DFT results

amorphous silicon-nitrogen (42.9 at.% Si and 57.1 at.% N), substitutional Ni impurity at the Si site by DFT-HSE06 (remark: this method failed its lab check in oxides; a learned potential made the glass) => σ[ε(-1/-2)] over sites, level referenced to the VBM 0.25 eV, σ[ε(-2/-3)] over sites, level referenced to the VBM 0.11 eV